Calculated properties

Calculations on a (110)-oriented film of ordered Ga0.5Al0.5N (about 8 Å thick ({100} on the underlying cubic axes), with B for the outermost Al) with DFT-LDA yield a DOS near EF (about ±0.2 eV) of 0.112 states/eV per atom. With GGA-PBEsol, we obtain for the (10-10) surface of Ti2Ga in P63/mmc (7.8 Å film) a DOS near EF (about ±0.2 eV) of 1.619 states/eV per atom.